At the DD-PBE0 on HSE06 geometries level, an interstitial titanium atom in 4H-SiC (4H polytype, charge state +1, S = 3/2, approximately C_3v symmetry) shows a net spin on all the C atoms of 0.76 electrons, a net spin on all the Si atoms of 0.76 electrons and a net spin on all the Ti atoms of 1.48 electrons.